DFT results

bare GaAs(110), reaction Zn(CH3)2(g) → ZnCH3* + CH3* (dissociative adsorption; ZnCH3 goes to the As atom and CH3 to the Ga atom) at two top atoms that surface each other across a trough (bare Ga and bare As), slab model with a 1.35 nm² lateral cell | r²SCAN+rVV10 | TS distance between the Zn and As atoms that become bonded 2.72 Å | TS distance between the C and Ga atoms that become bonded 2.24 Å | R(Zn-C) in the transition-state geometry, bond broken 2.06 Å | lower bound on the imaginary mode frequency at the first-order saddle point 181 cm-1